When a neutral Sn self-interstitial (Sn_i) in Mg9InSn2 intermetallic (P4/mmm) (24-atom cell) is calculated with r2SCAN meta-GGA (remark: doubtful), the density of states within about 0.4 eV of the Fermi energy is 0.347 states/eV per atom.

We ran r²SCAN+D3(BJ)+SOC on Sb substituting for Bi in Pt2BiTe3 (P-3m1) (1 in 6) and found that its density of states within about 0.4 eV of the Fermi energy is 0.355 states/eV per atom.

We ran GGA-PBEsol on a neutral Au-on-Ag antisite (Au_Ag) in La3Au2Ag3 intermetallic (P-62m) (24-atom cell) and found that its density of states within about 0.4 eV of the Fermi energy is 0.730 states/eV per atom.

When MgSc2Au4Al intermetallic (R-3m) is calculated with r²SCAN+D3(BJ)-ATM, the density of states within about 0.4 eV of the Fermi energy is 0.431 states/eV per atom.

When a neutral P vacancy in BaMnRhP2 (I-4m2) (25-atom cell) is calculated with GGA-PBEsol, the density of states within about 0.4 eV of the Fermi energy is 0.610 states/eV per atom, the degree of spin polarisation around E_F is -23.81 %, the net μ_spin per cell is 5.256 μB and the maximum local spin moment is 2.680 μB.

We ran EV93 on Ni-site Ag (Ag_Ni) in Fe2Co3Pt2Ni intermetallic (C2) (1 in 4) and found that its density of states within about 0.4 eV of the Fermi energy is 0.853 states/eV per atom, its degree of spin polarisation around E_F is -58.94 %, its net μ_spin per cell is 48.31 μB and its maximum local spin moment is 2.920 μB.

When Al-site Pb (Pb_Al) in CuAlSe2 (copper aluminum selenide) (R3m) (1 in 7) is calculated with r²SCAN+SOC, the density of states within about 0.4 eV of the Fermi energy is 0.169 states/eV per atom.

When Cu-site Mn (Mn_Cu) in AuCuZn2 intermetallic (Pmmn) (1 in 8) is calculated with vdW-DF-C09, the density of states within about 0.4 eV of the Fermi energy is 0.304 states/eV per atom, the degree of spin polarisation around E_F is -8.10 %, the net μ_spin per cell is 3.594 μB and the maximum local spin moment is 3.541 μB.